Calculated properties

Crystal	System	Theory	Remark	Thermodynamic transition level ε(+3/+2) relative to the valence band maximum of amorphous In2O3 [eV]	Thermodynamic transition level ε(+3/+1) relative to the valence band maximum of amorphous In2O3 [eV]	Thermodynamic transition level ε(+2/0) relative to the valence band maximum of amorphous In2O3 [eV]
Fe on In's site near the interface of amorphous HfO2 on amorphous In2O3	3.0 Å into the amorphous In2O3 from interface 1	r2SCAN	one site in one model; the glass itself may hold the carrier; includes a wider rearrangement of the stack; involves a charge at which the stack's own anions bond to each other	1.01	0.77	0.87